DFT results

According to HSE06, Cl$_{2}$In$_{3}$NbP$_{2}$ (Fmm2, no. 42) has a calculated electronic band gap of 0.0 eV.

According to PBEsol+DMFT, Al$_{3}$Co$_{2}$Cu (P3m1, no. 156) has a calculated electronic band gap of 0.0 eV.

At the HSE06 level, Br$_{4}$Na$_{2}$Zn (Cmmm, no. 65) (-1% equibiaxial strain in (001)) shows a calculated electronic band gap of 4.5 eV.

According to PBEsol, BeCd6Te7 (R3) (on the lattice of BeHg6Te7) has a calculated electronic band gap of 0.9 eV.